First-principles data

With HSE06, we obtain for the (001) surface of YbNi4P2 (space group P42/mnm) (8.8 Å film) a work function φ of 4.13 eV.
Calculations on a (101) slab of YAuBi2 (approximately 8 Å in thickness, {112}-oriented in the parent tetragonal frame, antimony in place of the outermost bismuth) with HSE06 yield a work function φ of 4.25 eV.
With r²SCAN+D3(BJ), we obtain for the neutral point defect Vac_Al in a sheet of AlGeTe3 (supercell size: 40 atoms) a work function φ of 5.48 eV.
With r2SCAN, we obtain for the (001) InAu2SnBi surface (space group C2/m, #12) (film thickness 8.1 Å) a work function φ of 4.13 eV.